With OFR2, we obtain for the neutral point defect V_Pt in Mo6PtAl (P-4m2) (calculated in a cell of 32 atoms) a mean density of states in a window of roughly ±0.4 eV centred on EF of 0.744 states/eV per atom.
With optB88-vdW, we obtain for In substituting for Sn (site 2 of 4) in Sn4S7Te (Pm) (25% In) (remark: doubtful: the average over energy may be far from the value at the Fermi level itself, and can even change the other way) a mean density of states in a window of roughly ±0.4 eV centred on EF of 0.250 states/eV per atom.
Calculations on Y2TaNbN4O2 (C2) with HSE06 yield a theoretical band gap of 1.99 eV.
Calculations on the point defect Cu_Fe (next to 8 Fe) in Fe9PtNi2 (P4/mmm) (on 1 of 18 sublattice sites) with SOGGA yield a mean density of states in a window of roughly ±0.4 eV centred on EF of 1.313 states/eV per atom, an electron spin polarization in an energy window around EF of -12.23 % and a largest on-site spin moment of 2.540 Bohr magnetons.
With TM, we obtain for a neutral Zn vacancy (site 1 of 3) in Mg3La2Zn3 (R3m) (32-atom cell, from the pure elements) (remark: doubtful: it includes the strain energy of another functional's geometry) a defect formation enthalpy ΔHf of 0.72 eV.
With LDA, we obtain for the (11-20) surface of MgTiN2 (R-3m) (10.5 Å film) (remark: doubtful: it includes the strain energy of another functional's geometry) a surface formation energy of 2.74 J/m^2.
Calculations on Zr5Ru4Cu(110) (P4/mmm) (slab thickness = 4.6 Å) with PBEsol yield a vacuum work function of 3.92 eV.
Calculations on Si substituting for P in Cd3PI3 (Pm) (1 in 4) with r2SCAN+D3(BJ) (remark: doubtful: it includes the strain energy of another functional's geometry) yield a substitution energy E_sub of 2.26 eV.